Computed values

formula; system; theory; remark; removal energy at the easiest site found, with any ligands taken from the surface [eV]
β-Si₃N₄(101̄0) surface bearing 4.5 NH₂ and 4.5 NH per nm², with 4.5 HF per nm² adsorbed; removal of one surface atom as NH3(g), 1.32 nm² surface cell; rev-vdW-DF2//r²SCAN+rVV10; "not checked against measurements; an upper bound"; 0.48
initially bare hexagonal La₂O₃(0001) after adsorption of 11.6 HBr per nm²; removal of one surface atom as LaBr3(g), 1.20 nm² surface cell; HSE06//r²SCAN+rVV10; "not checked against measurements; a rebuilt layer, which a real surface needn't reach; an upper bound"; 4.60
HF-covered Si(111)-(2×2) adatom–rest-atom reconstruction (2.0 HF per nm², starting from the bare surface); removal of one surface atom as SiF(g), 1.53 nm² surface cell; RPBE//r²SCAN+rVV10; "not checked against measurements; a rebuilt layer, which a real surface needn't reach; an upper bound"; 4.32
F-covered GaN(0001) having three F atoms for each four uppermost Ga, at an adsorbed HF coverage of 1.9 nm⁻²; removal of one surface atom as GaF3(g), 1.05 nm² surface cell; rev-vdW-DF2//r²SCAN+rVV10; "not checked against measurements; a rebuilt layer, which a real surface needn't reach; an upper bound; the polar slab has an unscreened field"; 4.43